First-principles data

Calculations on LaIr4Se8 (R-3m) with r²SCAN yield a plasma energy ħω_p of 1.58 eV, a root-mean-square Fermi velocity of 2.02 ×10⁵ m/s, a figure of merit ρ_0λ of 43.0 ×10⁻¹⁶ Ω m², an ω_p,min of 1.28 eV, a maximum Drude plasma frequency of 1.71 eV and a resistivity–mean free path product along the best axis of 38.8 ×10⁻¹⁶ Ω m².